1. an As dangling bond (backed by two Ga) near the interface of Al2O3 on As-terminated GaAs(001), 0.7 Å into the GaAs from interface 1, the upper As-terminated (001) face of GaAs against Al2O3, total charge 0, reaction: among the atoms of As• + NH3, a step that breaks As-As, Al-N and N-H and forms As-N, As-H and Al-N: LC-ωPBE (remark: one path at one site in one model; the dangling bond's spin starts on another atom; not checked against measurements) energy of the initial state relative to the neutral dangling bond alone and NH3 in the gas -0.62 eV, energy of the final state relative to the neutral dangling bond alone and NH3 in the gas 0.16 eV
2. As dangling bond with three Ga back bonds close to the interface of HfO2 on (110) GaAs, 1.2 Å into the GaAs from interface 2, the lower (110) face of GaAs against HfO2, total charge 0, reaction: As• + NH3 → As-NH2 + H: r²SCAN+rVV10 (remark: one path at one site in one model; the released atom ends up bonded, not free; not checked against measurements) energy of the initial state relative to the neutral dangling bond alone and NH3 in the gas -0.73 eV, energy of the final state relative to the neutral dangling bond alone and NH3 in the gas 1.18 eV